Simulation summary

Task: estimate the r2SCAN result for Mn3Al4Si2 (manganese aluminum silicide) (No. 5).
Answer: 46 component of the elastic stiffness tensor in Voigt notation 3.2 GPa